DFT results

formula, symmetry, case, functional, remark, result
COTe, R3m, +2% uniaxial strain along [11-20], r2SCAN+D3(BJ), doubtful, conduction-band effective mass 1.09 m_0
KBrF2, R-3m, -, vdW-DF-cx, without LO-TO splitting, highest phonon wavenumber at q = 0 (without LO–TO splitting) 446 cm⁻¹
RuRhNiAg, #35, -, hybrid DFT (HSE06), -, volume 13.9 Å³/atom
WIr2Co, Ama2, -, MACE-MPA-0 (machine-learned potential), -, G_H 185.1 GPa; Young's modulus (Voigt–Reuss–Hill average) 473.3 GPa; energy relative to the Amm2 phase 6.81 meV/atom; polycrystalline Poisson's ratio ν (Hill average) 0.279; longitudinal wave velocity of the polycrystalline aggregate 5.651 km/s; transverse sound velocity v_t of the polycrystalline aggregate 3.131 km/s
ZnAt2, #122, -, DFT (LDA), doubtful: it relaxed to a cell whose proportions differ from the given one's by over 8%; without LO-TO splitting, highest phonon wavenumber at q = 0 (without LO–TO splitting) 175 cm⁻¹
AuGeSb, #216, -, DFT (r2SCAN), -, spectral reflectance at 589 nm 65.36 %; real refractive index (589 nm) 3.006; imaginary part of the refractive index at 589 nm 4.320; imaginary part of the refractive index at 193 nm 2.232
Ag7Al, #69, +3% shear strain between [010] and [100], SG4, -, DOS within ~0.2 eV of E_F 0.288 states/eV per atom
Cu2ZnHfS4, #82, -, DFT (PBEsol), -, conduction-band effective mass 0.57 m_0